We ran r2SCAN on C4Ta5Ti3 [P21] and found that its rigidity modulus is 132 GPa and its Young's modulus is 334 GPa. We ran r2SCAN+rVV10 on 1L-ZrS2/TiS2 and found that its energy per unit area to separate the interface into unrelaxed slabs is 0.245 J/m^2, its height of the monolayer above the substrate surface is 3.25 Å, its work function Φ of the contact is 5.99 eV and its VL shift on addition of the two-dimensional layer is -0.0585 eV. We ran r2SCAN+rVV10 on face-centered cubic Pt (111) deposited on cubic GaSb (111)B, fit 4 and found that its shortest interfacial contact distance is 2.49 Å and its interface dipole is 0.837 eV. When a hexagonal BeO (0001)A/rhombohedral MnTiO3 (0001) stack, fit 2 is calculated with r2SCAN+rVV10 with HSE06 band edges, the valence band offset ΔE_v (positive if lower in MnTiO3) is -0.519 eV and the conduction band offset ΔE_c (positive if lower in MnTiO3) is 5.72 eV. We ran r2SCAN+rVV10 with HSE06 band edges on an α-Zn2SiO4 (21-31)/cubic CdSe (111)A stack and found that its valence band offset ΔE_v (positive if lower in CdSe) is -2.00 eV and its conduction band offset ΔE_c (positive if lower in CdSe) is 1.46 eV. When Mo (110) in contact with TiN (001) (rock salt type) is calculated with r2SCAN+rVV10, the interface separation energy is 2.71 J/m^2, the work of adhesion (capped at twice the metal surface energy) is 2.71 J/m^2, the contact angle θ is 101 ° and the interfacial spacing d is 2.31 Å. When hexagonal ZnO (10-10) deposited on orthorhombic FeP2 (010) is calculated with r2SCAN+rVV10, the work of separation per unit area is 1.07 J/m^2, the shortest interfacial contact distance is 1.59 Å and the interface dipole is -0.856 eV. We ran r2SCAN+rVV10 with HSE06 band edges on a t-HfO2 (001)/cubic ZnGa2O4 (100) stack and found that its valence band offset ΔE_v (positive if lower in ZnGa2O4) is 0.0406 eV and its conduction band offset ΔE_c (positive if lower in ZnGa2O4) is 1.93 eV. When P42/mnm MoO2(001) on P42/nmc HfO2(001) is calculated with r2SCAN+rVV10 with HSE06 band edges (remark: this method failed a lab check: a barrier's change between two metals on one substrate), the Schottky barrier height for electrons is 2.93 eV and the Schottky barrier height for holes is 3.37 eV. We ran r2SCAN+rVV10 on fcc Cu (100) deposited on orthorhombic ZnSiN2 (010) (remark: this method failed a lab check: work of separation) and found that its work of separation per unit area is 2.06 J/m^2. We ran r2SCAN+rVV10 on fcc Cu (111) deposited on cubic LaPd3 (111) and found that its work of separation per unit area is 2.81 J/m^2, its shortest interfacial contact distance is 2.47 Å and its work function of Cu minus that of LaPd3 is 1.17 eV. When cubic ZnSe (110) deposited on orthorhombic ZrGeTe4 (010) is calculated with r2SCAN+rVV10, the work of separation per unit area is 0.299 J/m^2, the shortest interfacial contact distance is 2.99 Å and the interface dipole is 0.539 eV. We ran r2SCAN+rVV10 on cubic SrSe (100) deposited on cubic LaP (100) and found that its work of separation per unit area is 1.22 J/m^2, its shortest interfacial contact distance is 3.10 Å and its interface dipole is -0.457 eV. We ran r2SCAN+rVV10 with HSE06 band edges on orthorhombic Sb2Se3 (100) contacted by body-centered cubic Mo (111) (remark: this method failed a lab check: a barrier's change between two metals on one substrate) and found that its Schottky barrier height for electrons is 0.816 eV and its Schottky barrier height for holes is 0.525 eV. When tetragonal Sn (100) deposited on cubic SrN2O6 (100) is calculated with r2SCAN+rVV10 (remark: this method failed a lab check: work of separation), the work of separation per unit area is 0.223 J/m^2. We ran r2SCAN+rVV10 on B1 KF (100) deposited on cubic ZnS (100) and found that its work of separation per unit area is 0.615 J/m^2, its shortest interfacial contact distance is 2.05 Å and its interface dipole is -2.28 eV.